Calculated properties

With r2SCAN meta-GGA, we obtain for the rhombohedral CTi3 (10-14) surface in R-3m a work function of 3.68 eV.
With r2SCAN meta-GGA, we obtain for the trigonal CuIr2O6 (10-10) surface in P321 a work function of 6.18 eV.